{"formula": "Ag12Zn3Ga", "sg": "P4/mmm", "xc": "DFT (r2SCAN)", "permittivity at 633 nm (ε1)": -18, "permittivity at 633 nm (ε2)": 7.2}
{"formula": "BaAgAl2", "sg": "R-3m", "xc": "DFT (r2SCAN)", "mean interband ε2 from 800 to 2500 nm": 17}
{"formula": "Sc2IrAl3", "sg": "P63/mmc", "xc": "DFT (r2SCAN)", "remark": "metallic, and in good metals electrons carry most of the heat", "bulk over shear modulus": 1.38, "longitudinal sound speed [km/s]": 6.58, "transverse sound speed [km/s]": 4.00, "mean sound speed [km/s]": 4.42, "Debye temperature [K]": 511, "minimum lattice thermal conductivity [W/(m K)]": 1.2}
{"formula": "La2RuPt3Al4", "sg": "P-4m2", "xc": "DFT (r2SCAN)", "states at the Fermi level per eV per atom of its element (La 5d)": 0.87, "states at the Fermi level per eV per atom of its element (La 4f)": 0.089, "states at the Fermi level per eV per atom of its element (Ru 4d)": 0.41, "states at the Fermi level per eV per atom of its element (Pt 5d)": 0.21, "states at the Fermi level per eV per atom of its element (Al 3p)": 0.54}
{"formula": "Ta2Co2Au", "sg": "P4/mbm", "xc": "DFT (r2SCAN)", "interband ε2 (3 eV)": 22, "interband ε2 (5 eV)": 13}
{"formula": "La10Au3As8O10", "sg": "I4/m", "xc": "DFT (r2SCAN)", "volume [Å³ per atom]": 21}
{"formula": "Ni2ScTaO6", "sg": "R3", "xc": "r2SCAN+U", "bulk modulus [GPa]": 192}
{"formula": "Sr5Pd2Ga", "sg": "I4/mcm", "xc": "DFT (r2SCAN)", "remark": "metallic, and in good metals electrons carry most of the heat", "bulk over shear modulus": 1.90, "longitudinal sound speed [km/s]": 3.34, "transverse sound speed [km/s]": 1.86, "mean sound speed [km/s]": 2.07, "Debye temperature [K]": 193, "minimum lattice thermal conductivity [W/(m K)]": 0.38}
{"formula": "C15H12ClN3O5", "sg": "P21", "xc": "r2SCAN+rVV10 shifted to the HSE06 gap", "refractive index at long wavelengths": 1.90, "electronic permittivity": 3.61, "refractive index at 589 nm": 2.08, "birefringence at long wavelengths": 0.381, "birefringence at 589 nm": 0.392, "onset of direct absorption at 1 per μm [eV]": 2.39}
{"formula": "Ce2TaS6", "sg": "P21/c", "xc": "DFT (r2SCAN)", "field gradient Vzz (Ta) [×10²¹ V/m²]": 9.88, "field gradient's asymmetry (Ta)": 0.41, "quadrupole coupling size (Ta) [MHz]": 757, "highest NQR line (Ta) [MHz]": 160}
{"formula": "YbBr2", "sg": "Pnnm", "xc": "r2SCAN+rVV10", "mean Bader charge (Yb) [e]": 1.55, "mean Bader charge (Br) [e]": -0.78}
{"formula": "GdH2Cl", "sg": "R-3m", "xc": "hybrid DFT (HSE06)", "calculated band gap [eV]": 2.5}